DFT results

crystal & system & theory & mean length of the S-W bonds to the surface [Å] & mean Bader charge of a molecule's largest adsorbed fragment [e] & change in the cell's dipole moment from the uninhibited surface (positive if its positive end points outward) [e Å] \\
\hline
bare tungsten(110) & full inhibitor layer of 1-octanethiol (bound by OctSH → C8H17S* + ½ H2), 1.48 nm² surface unit cell, packing density 6.1 molecules/nm² & r2SCAN+rVV10 & 2.59 & -0.59 & 1.67 \\